{"compound": "a Ga dangling bond (backed by three N) near the interface of HfO2 on GaN(0001)", "system": "0.7 Å into the GaN from interface 1, the Ga face, (0001), of GaN against HfO2, total charge 0, reaction: Ga• + HF → Ga-F + H", "method": "r2SCAN + harmonic transition-state theory", "remark": "one path at one site in one model; the released atom ends up bonded, not free; only H's modes are counted, with one too many at the saddle; no tunnelling; not checked against measurements", "hydrogen-to-deuterium isotope effect on the forward reaction rate at 125 °C": 2.2, "hydrogen-to-deuterium isotope effect on the forward reaction rate at 400 °C": 1.4}